DFT results

Q: What does RPBE give for the tetragonal BaNi2As2 (103) surface (slab: large)?
A: The DFT (RPBE) adsorption energy for F* is -1.512 eV.

Task: estimate the RPBE result for the rhombohedral Ti5CN4 (10-110) surface [R-3m, no. 166] (slab: large).
Answer: DFT (RPBE) adsorption energy for F* -1.43 eV